crystal & symmetry & case & method & result & measured \\
\hline
zirconium(IV) selenide (ZrSe₂) & - & 2D sheet & HSEsol & valence band maximum below the vacuum level 6.2 eV & - \\
ScAuTi₂O₆ & I-42m & - & MACE-MPA-0 (machine-learned potential) & enthalpy of formation -2.5 eV atom⁻¹ & - \\
mercury oxide (HgO) & R3m & - & MACE-MPA-0 (machine-learned potential) & ν (Hill average) 0.469; longitudinal wave velocity of the polycrystalline aggregate 3.038 km/s; transverse sound velocity vt of the polycrystalline aggregate 0.739 km/s; θD from elastic constants 94.64 K & - \\
Bi2Se3 & Pnma & -2.4% biaxial strain in the (010) plane, other dimensions held & HSE06@PBE & theoretical smallest valence-to-conduction band gap at the same k-point 1.223 eV & unstrained Bi2Se3 (tetradymite type, R-3m): band gap 0.28 eV \\